Calculated properties

PET-MAD-S 1.6 (machine-learned potential) predicts that TaNbCN (P-6m2) (+2% biaxial strain in the (0001) plane) has a volume of 11.6 Å³ per atom.
HSE06@PBE predicts that KSbF₆ (potassium hexafluoroantimonate) (P4₂/mcm, #132) (under 5 GPa pressure) has a theoretical direct gap Eg,dir of 7.683 eV.
DFT-LDA gives Na₂Hg₂CTe (P6̄m2, #187) a mass density of 7.151 g/cm3, a mean nearest-neighbour distance of 2.741 Å, a lattice parameter a of 4.521 Å, a unit cell dimension c of 7.696 Å and a mean distance d_avg of the 3 nearest atoms from the Te site of 2.610 Å.
GGA-PBEsol predicts that YScSi2O7 (C2) (+1% biaxial strain in the (010) plane) has a volume of 12.2 Å³ per atom.
GGA-PBE gives BaAg₂ZrTe₄ (Cmm2, #35) (under 2 GPa pressure) a volume of 32.7 Å³ per atom.
SevenNet-l3i5 (machine-learned potential) gives LiGaO2 (Cmmm) an E_f of -1.99 eV/atom.
PBE+U predicts that Ba3MnTa2O9 (P-3m1) has a magnetic moment of 0.33 μ_B/atom.
r2SCAN+rVV10 gives CsCl-type ruthenium aluminide a B0 of 229 GPa. In the lab, it shows a bulk modulus of 208 GPa.
GGA-PBEsol predicts that lanthanum zirconate pyrochlore has a lattice parameter a of 10.74 Å, a mass density of 6.139 g/cm3, a mean nearest-neighbour distance of 2.159 Å, a minimum first-shell distance around O of 2.097 Å and a first-shell O bond distance (max.) of 2.325 Å. Experimentally, it has a = 10.805 Å (pyrochlore) and a density of 6.0941 g/cm³ (pyrochlore, ceramic, theoretical density from XRD cell, X-ray lattice parameter).
RPBE predicts that L12 Pd3Au (Pm-3m) has a volume of 16.5 Å³ per atom.
GGA-PBE gives an ultrathin sheet of PtPdSe₂S₂ (uniaxial strain of +1.5% parallel to the shortest primitive vector) (remark: doubtful) a VBM depth below vacuum of 5.71 eV.
GGA-PBE predicts that TaMnB₄ (P6₃mc, #186) (ferromagnetic configuration) has a mean density of states in a window of roughly ±0.4 eV centred on EF of 0.382 states/eV per atom, a spin polarization near the Fermi level of 20.76 % and a highest spin magnetic moment among all atomic sites of 1.463 Bohr magnetons.